Computed values

| compound | symmetry | functional | remark | net magnetization [μB per atom] |
|---|---|---|---|---|
| Ba$_{2}$Si$_{2}$P | Fmmm | r²SCAN+rVV10 | - | 0.0 |
| LaInO3 | R-3 | HSE06 hybrid DFT | - | 0.0 |
| intermetallic Co$_{3}$Zn$_{2}$Ga$_{3}$ | C2/m | r²SCAN+rVV10 | - | 0.0 |
| CuMgSiPN$_{4}$ | I$\bar{4}$ | r2SCAN meta-GGA | - | 0.0 |
| lead hafnium oxide Pb$_{3}$HfO$_{8}$ | Cmmm | HSE06 hybrid DFT | - | 0.0 |
| Nb$_{2}$BC | Cmcm | r²SCAN+rVV10 | - | 0.0 |
| intermetallic Ti$_{6}$NiPd | Pm$\bar{3}$ | r2SCAN meta-GGA | the magnetic order is undecided | 0.0 |
| thulium telluride Tm$_{8}$Te | P$\bar{6}$2m | r2SCAN meta-GGA | 4f moments left out | 0.0 |
| SrLa$_{2}$O$_{3}$S | R3m | r2SCAN meta-GGA | - | 0.0 |
| platinum telluride Pt$_{7}$Te$_{13}$ | P3 | r²SCAN+rVV10 | - | 0.0 |
| LiTlCu$_{2}$Cd$_{2}$In$_{2}$S$_{8}$ | Pmm2 | r²SCAN+rVV10 | - | 0.0 |
| Ti16Ge5N12 | P-6m2 | r2SCAN meta-GGA | - | 0.0 |
| Cu2In2O5 | Pna21 | HSE06 hybrid DFT | the magnetic order is undecided | 0.0 |
| scandium titanium tungsten nitride Sc$_{3}$Ti$_{4}$WN$_{8}$ | R$\bar{3}$m | r2SCAN meta-GGA | - | 0.0 |
| yttrium pyrogermanate | P4$_{1}$2$_{1}$2 | r2SCAN meta-GGA | - | 0.0 |
| Nd2Ge2O7 | Fd-3m | r²SCAN+rVV10 | 4f moments left out | 0.0 |
| palladium hafnium telluride PdHf$_{2}$Te$_{2}$ | I4/mmm | DFT (PBEsol) | - | 0.0 |
| Co$_{10}$Ge$_{3}$Si$_{7}$ | P2$_{1}$ | r2SCAN meta-GGA | - | 0.0 |
| barium scandium chloride Ba$_{2}$ScCl$_{7}$ | P4$_{2}$/m | r2SCAN meta-GGA | - | 0.0 |
| Rh3Pb2Sn | P6/mmm | r²SCAN+rVV10 | - | 0.0 |
| ScTiRu4Al4 | Cmmm | r2SCAN meta-GGA | - | 0.0 |
| Sc6PtCd | F4132 | r2SCAN meta-GGA | - | 0.0 |
| RbInO2 | P3121 | r²SCAN+rVV10 | - | 0.0 |
| actinium gallium thorium nitride AcGaThN$_{2}$ | P2$_{1}$/m | r2SCAN meta-GGA | - | 0.0 |
| molybdenum nitride Mo$_{13}$N$_{24}$ | C2/m | r²SCAN+rVV10 | - | 0.0 |
| BaSr$_{2}$La$_{9}$Cu$_{6}$N$_{12}$ | C2/m | r2SCAN meta-GGA | - | 0.0 |
| copper cobalt telluride CuCo$_{3}$Te$_{6}$ | P$\bar{3}$1m | r²SCAN+rVV10 | - | 0.0 |
| Mo$_{8}$Ge$_{8}$Si$_{7}$As | I4mm | r2SCAN meta-GGA | - | 0.0 |
| intermetallic Zr$_{2}$Co$_{3}$Al | P6$_{3}$/mmc | r2SCAN meta-GGA | - | 0.2 |
| magnesium cobalt iridium phosphide Mg$_{4}$CoIr$_{6}$P$_{6}$ | Im$\bar{3}$m | r2SCAN meta-GGA | the magnetic order is undecided | 0.1 |
| CsSc$_{13}$Ti$_{6}$Se$_{10}$S$_{22}$ | P2/m | DFT (PBEsol) | - | 0.0 |
| Ag$_{2}$GeS$_{3}$ | Cmc2$_{1}$ | r²SCAN+rVV10 | - | 0.0 |